Compound	Case	Method	Remark	¹¹⁵In nuclear quadrupole coupling constant (C_Q) [MHz]	Asymmetry parameter of the nuclear quadrupole interaction
low-density a-InGaZnO₄ model with ρ = 4.75 g·cm⁻³	In atom (bonded to 5 O; 3.28 Å from the defect) at an O vacancy holding two H (charge +2; as one H on metal and a hydroxyl; the missing O was bonded to 2 In and 1 Ga; nearest metals Ga at 1.7 Å, In at 2.0 Å, In at 2.3 Å, In at 3.6 Å and Zn at 4.6 Å)	r2SCAN meta-GGA	such values missed their lab check, which had only other elements; a learned potential made the glass	-317	0.86